Calculated properties

With r2SCAN and r2SCAN+rVV10, we obtain for Ba3AlS4Cl [Pnma] a largest ωLO among the polar modes of 524 cm^-1. Calculations on HoAlO3 [Pnma] with r²SCAN yield a largest ωLO among the polar modes of 763 cm^-1. With r²SCAN, we obtain for SnZrMg2O6 [R3, no. 146] a largest ωLO among the polar modes of 745 cm^-1. With r2SCAN and r2SCAN+rVV10, we obtain for HfZnBa2S5 [Cmc2_1, no. 36] a largest ωLO among the polar modes of 352 cm^-1. With r2SCAN+U and HSE06, we obtain for Mn2SrBa4O9 [P321, no. 150] a largest ωLO among the polar modes of 622 cm^-1. Calculations on LaAuC2O6 [C2/c, no. 15] with r²SCAN yield a largest ωLO among the polar modes of 1635 cm^-1. With PBEsol+U, we obtain for RhAg2F8 [C2/m, no. 12] a largest ωLO among the polar modes of 635 cm^-1. With r²SCAN, we obtain for CsVO3 [Pbcm] a largest ωLO among the polar modes of 999 cm^-1. Calculations on MoMgO4 [C2/c, no. 15] with r2SCAN and r2SCAN+rVV10 yield a largest ωLO among the polar modes of 970 cm^-1. With r²SCAN, we obtain for Cs2Al2O9As2 [P-1, no. 2] a largest ωLO among the polar modes of 1078 cm^-1. With r²SCAN, we obtain for ScYO2S [P4mm, no. 99] a largest ωLO among the polar modes of 652 cm^-1. Calculations on Sr3AlSb3 [Cmce] with r2SCAN and r2SCAN+rVV10 yield a largest ωLO among the polar modes of 308 cm^-1. With r2SCAN and r2SCAN+rVV10, we obtain for NbCu2KSe4 [Ama2, no. 40] a largest ωLO among the polar modes of 339 cm^-1. Calculations on Ge5Si11 [P1] with r²SCAN yield a largest ωLO among the polar modes of 499 cm^-1. With r²SCAN, we obtain for VAlSr2O6 [Fm-3m, no. 225] a largest ωLO among the polar modes of 748 cm^-1. With r2SCAN and r2SCAN+rVV10, we obtain for DyTlSe2 [R-3m, no. 166] a largest ωLO among the polar modes of 200 cm^-1.